otherwise hydrogen-terminated Si(110) surface, band of the Ge-H stretch of GeH bonded to Ge and two Si (one mode per cell) at the reacting site before the step Cl* + H* → HCl(g) (at two bonded surface atoms (Ge-Cl and Ge-H)), 1.3 nm² per periodic cell | r²SCAN+rVV10 (remark: not checked against measurements; this method's intensities are noisy on Si and Ge, and weak ones by twofold or more) | absolute IR intensity A per cell (E-field perpendicular to the surface) 12 km/mol